Formula & Symmetry & Case & Theory & Remark & Result \\
\hline
Zn6N & P-31m & - & HSE & - & electronic density of states near the Fermi level (within about 0.2 eV) 0.194 states/eV per atom \\
Li₂ScMnSe₄ & P2/m, no. 10 & - & GGA-PBEsol & - & electronic density of states near the Fermi level (within about 0.2 eV) 0.218 states/eV per atom; degree of spin polarisation around E_F 97.22 %; maximum atom-resolved spin moment 3.630 Bohr magnetons \\
body-centered cubic Ga & Im3̄m, no. 229 & - & r²SCAN & - & electronic density of states near the Fermi level (within about 0.2 eV) 0.387 states/eV per atom; mean Fermi velocity ⟨v_F⟩ 17.33 10⁵ m/s; E − E(Pa3̄) 10.47 meV atom⁻¹ \\
ordered InGaS₀.₅Te₂.₅ & Cm, no. 8 & +4.5% biaxial (100) strain at constant perpendicular cell length & GGA-PBEsol & - & electronic density of states near the Fermi level (within about 0.2 eV) 0.075 states/eV per atom; energy relative to the unstrained structure 22.35 meV atom⁻¹; mean in-plane normal stress in the tension-positive convention 2.306 GPa \\
W₆PtRh & P4/mmm, no. 123 & - & mTASK & - & electronic density of states near the Fermi level (within about 0.2 eV) 0.787 states/eV per atom \\
Ca₂IrBiO₆ & P1̄, no. 2 & cell parameters taken from Sr₂IrBiO₆ & GGA-PBEsol & - & electronic density of states near the Fermi level (within about 0.2 eV) 0.619 states/eV per atom; degree of spin polarisation around E_F -21.69 %; maximum atom-resolved spin moment 0.430 Bohr magnetons \\
LiAg₂ & Fd3̄m, no. 227 & - & HSE & - & electronic density of states near the Fermi level (within about 0.2 eV) 0.270 states/eV per atom \\
Ti₂Fe₂Ir₂SnAl & P4̄m2, no. 115 & ε = -3% along [110], all other strain components zero & HISS & - & electronic density of states near the Fermi level (within about 0.2 eV) 0.099 states/eV per atom; degree of spin polarisation around E_F 98.74 % \\
Fe₃Mn₂Ni & C2/m, no. 12 & at 9 gigapascals & vdW-DF-C09 & - & electronic density of states near the Fermi level (within about 0.2 eV) 1.054 states/eV per atom; degree of spin polarisation around E_F 2.94 %; maximum atom-resolved spin moment 0.681 Bohr magnetons \\
TaMo₂C₂ & R3̄m, no. 166 & - & optB88-vdW & - & electronic density of states near the Fermi level (within about 0.2 eV) 0.490 states/eV per atom \\
Al₂Ga₂N₃As & P3m1, no. 156 & - & HSE & - & electronic density of states near the Fermi level (within about 0.2 eV) 0.070 states/eV per atom \\
MnPt₇ & I4/mmm, no. 139 & under uniaxial strain of +1% in the [110] direction & GGA-PBEsol & - & electronic density of states near the Fermi level (within about 0.2 eV) 1.139 states/eV per atom; degree of spin polarisation around E_F 23.20 %; maximum atom-resolved spin moment 3.641 Bohr magnetons; energy relative to the unstrained structure 1.110 meV atom⁻¹; tension-positive uniaxial stress 2.438 GPa \\
MgPd₅Ag₂ & I4/mmm, no. 139 & - & r²SCAN & - & electronic density of states near the Fermi level (within about 0.2 eV) 0.709 states/eV per atom; G_H 45.60 GPa; modulus of elasticity (Hill average) 123.5 GPa; stiffness matrix element C11 173.4 GPa; stiffness matrix element C12 127.9 GPa; stiffness matrix element C13 123.8 GPa \\
RePd5 & Cmmm & +2.4% biaxial strain in the (001) plane, other dimensions held & GGA-PBEsol & - & electronic density of states near the Fermi level (within about 0.2 eV) 0.954 states/eV per atom; energy relative to the unstrained structure 24.65 meV atom⁻¹; mean in-plane normal stress in the tension-positive convention 10.57 GPa \\
Hf3Zr3PtSb2 & P-62m & - & mBEEF & - & electronic density of states near the Fermi level (within about 0.2 eV) 0.624 states/eV per atom \\
USn & I41/amd & - & HSE & doubtful: it relaxed to a cell whose proportions differ from the given one's by over 8% & electronic density of states near the Fermi level (within about 0.2 eV) 0.620 states/eV per atom; degree of spin polarisation around E_F 19.16 %; maximum atom-resolved spin moment 2.765 Bohr magnetons \\
VFePdNi & P2/m, no. 10 & cell parameters taken from MnFePdNi & r²SCAN & - & electronic density of states near the Fermi level (within about 0.2 eV) 0.916 states/eV per atom; mean Fermi velocity ⟨v_F⟩ 2.774 10⁵ m/s; degree of spin polarisation around E_F -18.20 %; maximum atom-resolved spin moment 3.240 Bohr magnetons \\
K₂TaBr₆ & Fm3̄m, no. 225 & - & r²SCAN & - & electronic density of states near the Fermi level (within about 0.2 eV) 0.965 states/eV per atom \\
Mn₂Ru₃Pt₂Ni₃ & P4/mmm, no. 123 & - & v2-sregTM & doubtful & electronic density of states near the Fermi level (within about 0.2 eV) 1.068 states/eV per atom; degree of spin polarisation around E_F 4.67 %; maximum atom-resolved spin moment 3.437 Bohr magnetons \\
ZrTa₂WC₄ & C2/m, no. 12 & - & HSE & - & electronic density of states near the Fermi level (within about 0.2 eV) 0.292 states/eV per atom \\
ZrNi2Si & P63/mmc & - & vdW-DF-cx & doubtful: the differences between the cells may be largely numerical noise or rounding & electronic density of states near the Fermi level (within about 0.2 eV) 0.707 states/eV per atom \\
SnPbGe2 & Pmc21 & - & LDA & - & electronic density of states near the Fermi level (within about 0.2 eV) 0.084 states/eV per atom \\
Mg₄IrPtAl₂ & P6̄m2, no. 187 & at 6 gigapascals & WC & - & electronic density of states near the Fermi level (within about 0.2 eV) 0.443 states/eV per atom \\
La₂AuCdSi₂ & P6̄m2, no. 187 & cell parameters taken from La₂AuZnSi₂ & r²SCAN & - & electronic density of states near the Fermi level (within about 0.2 eV) 0.700 states/eV per atom \\